Computed values

r2SCAN meta-GGA predicts that a La2ScTiGe2(001) slab [Immm, No. 71] has a surface energy of 0.53 J/m2. r2SCAN meta-GGA predicts that the (0001) surface of Hf5Si3 [P63/mcm] has a surface energy of 2.05 J/m2. r²SCAN+rVV10 gives an orthorhombic cesium lead bromide(210) slab a surface energy of 0.29 J/m2. r²SCAN+rVV10 gives an orthorhombic palladium disulfide(001) slab a surface energy of 0.23 J/m2.